Simulation summary

crystal, space group, method, result
AuNdGe, P6_3mc, DFT (r2SCAN), (ρλ)_max (worst transport axis) 94.1 ×10⁻¹⁶ Ω m²
AlGaAuNb, Pmmm, DFT (r2SCAN), (ρλ)_max (worst transport axis) 22.1 ×10⁻¹⁶ Ω m²
AgMg11Ca, C2/m, DFT (r2SCAN), (ρλ)_max (worst transport axis) 14.8 ×10⁻¹⁶ Ω m²
SnZn4Au3Ba2, P-4m2, DFT (r2SCAN), (ρλ)_max (worst transport axis) 47.9 ×10⁻¹⁶ Ω m²
Mg2Ir, I4/mcm, DFT (r2SCAN), (ρλ)_max (worst transport axis) 16.9 ×10⁻¹⁶ Ω m²
YbZrAs2, R-3m, DFT (r2SCAN), (ρλ)_max (worst transport axis) 38.9 ×10⁻¹⁶ Ω m²
Sc2Y3Ge3, P6_3/mcm, DFT (r2SCAN), (ρλ)_max (worst transport axis) 48.1 ×10⁻¹⁶ Ω m²; current spin polarisation P 60 %
Mo3Sr2As3, P-6m2, DFT (r2SCAN), (ρλ)_max (worst transport axis) 220 ×10⁻¹⁶ Ω m²
Zn5Cu2La, Immm, DFT (r2SCAN), (ρλ)_max (worst transport axis) 16.9 ×10⁻¹⁶ Ω m²
Sn2PdRhSr, I-4m2, DFT (r2SCAN), (ρλ)_max (worst transport axis) 20.0 ×10⁻¹⁶ Ω m²
Ca3Sr2Ba3, Immm, DFT (r2SCAN), (ρλ)_max (worst transport axis) 95.0 ×10⁻¹⁶ Ω m²; current spin polarisation P 14 %
Mg4In3, P63/m, DFT (r2SCAN), (ρλ)_max (worst transport axis) 13.0 ×10⁻¹⁶ Ω m²